DFT results

Q: What does r2SCAN shifted to the HSE06 gap give for Na3LiZnTeO6 in C2?
A: The index of refraction at 589 nm for light polarized perpendicular to the ab-plane is 1.74, the n (E ∥ b, λ = 589 nm) is 1.79 and the RI at 589 nm (along a) is 1.79.

Task: estimate the DFT (r2SCAN) result for GaAcF6 in R-3m, No. 166.
Answer: bulk modulus divided by modulus of rigidity 2.46, longitudinal sound velocity 5.06 km/s, transverse elastic wave velocity vt 2.60 km/s, average elastic wave velocity vm 2.91 km/s, θD 371 K and κL,min 1.0 W m⁻¹ K⁻¹

Q: What does r2SCAN+rVV10 give for NbPCl10 in P-1, No. 2?
A: The incompressibility is 12 GPa.

Task: estimate the DFT (r2SCAN) result for CuPdZr2 in P4/mmm, No. 123.
Answer: N(EF) 0.94 per eV per atom

Task: estimate the DFT (r2SCAN) result for AgCa3Si3 in C2/m, No. 12.
Answer: shear modulus 42.8 GPa, modulus of elasticity 103 GPa, Poisson's ratio ν 0.20, mass per unit volume 3.28 g/cm3, modulus of hydrostatic compression 57.7 GPa and elastic anisotropy index Aᵁ 0.13

Q: What does r2SCAN+rVV10 give for SnThK2S4 in P2/m, No. 10?
A: The average Bader volume per K atom is 21.2 Å³, the average Bader volume per Th atom is 21.3 Å³, the average Bader volume per Sn atom is 23.2 Å³ and the average Bader volume per S atom is 33.5 Å³.

Task: estimate the r2SCAN+rVV10 result for PbInBa2P in P2_1/m, No. 11.
Answer: dNN(In–P) 2.49 Å, dNN(In–Pb) 2.89 Å and dNN(Ba–P) 3.09 Å

Task: estimate the DFT (r2SCAN) result for InNi2Ti2 in P4_2/mnm, No. 136.
Answer: 450 nm reflectance 54 %, 550 nm reflectance 56 %, 633 nm reflectance 62 % and 650 nm reflectance 62 %

Q: What does DFT (r2SCAN) give for Ga3Cu2Ca3 in Cmcm, No. 63?
A: The L* value is 83, the redness (a*) is -2, the color parameter b* is 6 and the chroma (C*ab) is 6.

Q: What does r2SCAN+rVV10 give for Zn2AlSb(OH)12 in P-3?
A: The average Bader volume per Zn atom is 9.4 Å³, the average Bader volume per Al atom is 3.2 Å³, the average Bader volume per Sb atom is 8.8 Å³, the average Bader volume per O atom is 15.4 Å³ and the average Bader volume per H atom is 1.8 Å³.

Task: estimate the r2SCAN+rVV10 shifted to the HSE06 gap result for PbLiCsCl6 in P312, No. 149.
Answer: ordinary-ray index of refraction at a wavelength of 589 nm 1.86 and refractive index n in the crystallographic c direction at λ = 589 nm 1.80

Task: estimate the DFT (r2SCAN) result for Y5Rh2Au2 in Cmce.
Answer: ρλ product along the least favorable axis 31.4 ×10⁻¹⁶ Ω m²

Task: estimate the DFT (r2SCAN) result for HfY2Si2 in P4/mbm, No. 127.
Answer: ρλ product along the least favorable axis 23.2 ×10⁻¹⁶ Ω m² and spin polarization of the current 15 %

Task: estimate the DFT (r2SCAN) result for Al6YCa in Pmm2, No. 25.
Answer: ρλ product along the least favorable axis 22.1 ×10⁻¹⁶ Ω m²

Task: estimate the DFT (r2SCAN) result for EuKRb2F6 in P2_1/c, No. 14.
Answer: per-atom electron population of the occupied Eu(4f) states 6.1, europium 4f band centre (filled states only, valence band top at zero) -0.60 eV, per-atom electron population of the occupied F(2p) states 5.7 and fluorine 2p band centre (filled states only, valence band top at zero) -2.52 eV

Q: What does DFT (r2SCAN) give for PdHf5Sb3 in P6_3/mcm, No. 193?
A: The magnitude of the Sb quadrupole coupling constant is 23.5 MHz and the position of the highest-frequency peak in the antimony NQR spectrum is 6.78 MHz.

Task: estimate the r2SCAN+U result for Cs2KUCl6 in Fm-3m.
Answer: per-atom electron population of the occupied Cs(5p) states 6.0, cesium 5p band centre (filled states only, valence band top at zero) -9.71 eV, per-atom electron population of the occupied K(3p) states 6.0, potassium 3p band centre (filled states only, valence band top at zero) -14.07 eV, per-atom electron population of the occupied U(6d) states 1.7 and per-atom electron population of the occupied U(5f) states 3.3

Task: estimate the DFT (r2SCAN) result for Zn2HfY in P4/mmm, No. 123.
Answer: average volume per atom 19.9 Å³/atom

Q: What does DFT (r2SCAN) give for AlMnHf in Amm2, No. 38?
A: The per-atom electron population of the occupied Hf(5d) states is 3.1, the centroid of the occupied Hf 5d PDOS (EF = 0) is -1.88 eV, the per-atom electron population of the occupied Mn(3d) states is 5.7, the centroid of the occupied Mn 3d PDOS (EF = 0) is -2.69 eV, the per-atom electron population of the occupied Al(3p) states is 2.5 and the centroid of the occupied Al 3p PDOS (EF = 0) is -3.22 eV.

Task: estimate the r2SCAN+rVV10 shifted to the HSE06 gap result for NaYBr4 in P2/m.
Answer: lowest photon energy with direct absorption coefficient α_dir ≥ 1 μm⁻¹ 4.71 eV, calculated absorption onset relative to the band gap 0.31 eV, lowest photon energy with direct absorption coefficient α_dir ≥ 10 μm⁻¹ 5.55 eV, optical absorption coefficient for vertical transitions at a wavelength of 589 nm 0.00 per μm and limiting efficiency of a 0.5-micrometre-thick solar cell based on the direct absorption spectrum 0.0 %

Q: What does r2SCAN+rVV10 give for GaSr3Sb3 in P2_1/c, No. 14?
A: The electron effective mass m* is 0.64 m_0.

Q: What does DFT (r2SCAN) give for ordered Mg0.5Cd0.5O in Cm, No. 8?
A: The average Bader volume per Mg atom is 5.1 Å³, the average Bader volume per Cd atom is 17.2 Å³ and the average Bader volume per O atom is 16.5 Å³.

Q: What does hybrid DFT (HSE06) give for TlCu(SeO4)(OH) in P21/m?
A: The calculated bandgap is 3.84 eV.

Q: What does r2SCAN+rVV10 give for RbPaI2Br8 in P-1?
A: The per-atom electron population of the occupied Rb(4p) states is 6.0, the rubidium 4p band centre (filled states only, valence band top at zero) is -9.85 eV, the per-atom electron population of the occupied Pa(6d) states is 2.6, the per-atom electron population of the occupied Pa(5f) states is 1.6, the protactinium 5f band centre (filled states only, valence band top at zero) is -1.57 eV and the per-atom electron population of the occupied I(5p) states is 4.9.